Computed values

compound, space group, system, theory, remark, electron affinity (EA) [eV]
MgY2F8, C2/m, "(001) facet, 8.6-Å-thick slab", WC, -, 0.95
AgCu2PSe4, I-42m, "(100) surface, 8.6 Å film", N12-SX, -, 4.06
CaSnO3, Pnma, "(100) facet, 11.4-Å-thick slab", PBEsol, -, 4.65
Ca2AlBiO6, P21/c, "(010) surface, 11.1 Å film", PBEsol, -, 5.33
Cu2HgGeS3Te, Cm, "(010) facet, 7.9-Å-thick slab", BEEF-vdW, -, 4.50
Pb3Sn2S3Se2, I4mm, "(110) surface, 11.8 Å film", HISS, -, 2.99
In2HfCl2Br4, C2/m, "(110) facet, 11.7-Å-thick slab", HSE06, -, 3.33
elpasolite K2NaCrF6, -, "(110) facet, 8.8-Å-thick slab", HSE06, -, 1.92
LuAgTe2, P-3m1, "(11-20) facet, 10.6-Å-thick slab", PBEsol, -, 4.13
Pb2CdSnTe4, R3m, "(11-20) surface, 4.5 Å film", HISS, -, 3.70
InGa3P3As, R3m, "(11-20) facet, 9.9-Å-thick slab", HISS, -, 4.05
AlZrTaO6, P42nm, "(100) facet, 4.7-Å-thick slab", HSE06, -, 3.42
Ba2In2O5, C2/m, "(001) surface, 11.9 Å film", SCAN+rVV10, -, 3.38
Mo2Se3Te, P2/m, "sheet, 3 layers", EV93, doubtful, 3.72
CsSbF4, C2, "(100) surface, 11.3 Å film", LDA, -, 2.82
AgSbSe, Pnma, "(010) facet, 4.3-Å-thick slab", PBEsol, -, 4.54
InSeO3F, P-1, "(001) facet, 6.5-Å-thick slab", PBEsol, -, 3.67
CsGaH4, Pnma, "(100) surface, 14.8 Å film", vdW-DF3-opt2, -, 1.70
InSbS3, C2/m, "sheet, 2 layers", TASK, -, 4.12
SrAg2SeTe, P3m1, "(11-20) facet, 4.5-Å-thick slab", MS0, -, 2.90
BaCuSeF, P4/nmm, "(100) facet, 8.3-Å-thick slab", r2SCAN, -, 1.57
RbLiBr2, P4/nmm, "(100) facet, 10.0-Å-thick slab", PBEsol, -, 1.95
TiGa2F8, C2/m, "(010) surface, 10.3 Å film", HSE06, -, 5.08
RbNa4I5, C2/m, "(100) facet, 13.4-Å-thick slab", HSE06, -, 2.35
KCNS, -, "(010)-oriented slab, about 13 Å thick, with oxygen in place of the outermost sulfur", optB88-vdW, -, 1.68
half-Heusler LiZnAs, F-43m, "(110) surface, 4.2 Å film", HISS+SOC, -, 2.39
AgCdAlTe3, Cm, "(010) facet, 8.9-Å-thick slab", HSE06, -, 3.40
SrMg2As2, P-3m1, "(10-11) surface, 13.5 Å film", rSCAN, -, 2.25
BaAlSnH, P3m1, "(11-20) facet, 11.4-Å-thick slab", vdW-DF-cx, -, 3.44
K3Na2I5, Immm, "(010) facet, 13.7-Å-thick slab", r2SCAN, -, 1.42
In5P4Sb, Imm2, "(100) facet, 8.5-Å-thick slab", LDA, -, 4.05
Mg2SnSiP4, I-4, "(100) facet, 14.5-Å-thick slab", HSE06, -, 3.63